DFT results

| crystal | space group | case | theory | result |
|---|---|---|---|---|
| Pd4Ag | R-3m, No. 166 | neutral Pd vacancy (next to 12 Pd), supercell of 35 atoms | GGA-PBEsol | mean density of states in a window of roughly ±0.4 eV centred on EF 1.340 states/eV per atom |
| Mn2PtNi9 | Cmmm, No. 65 | neutral Ni vacancy (site 3 of 4), 24-atom supercell, elemental reference states | GGA-PBEsol | ΔEf 1.9 eV |
| K2SrZn2Se3S | Cm, No. 8 | - | SevenNet-0+D3(BJ) (machine-learned potential) | atomic volume 27 A^3/atom |
| Zr4AuGa | P4/mcc | neutral Au-on-Zr antisite, 24-atom cell | r²SCAN | average nearest-neighbor outward relaxation at the defect site 0.005 Å; maximum atomic displacement in the host lattice 0.108 Å |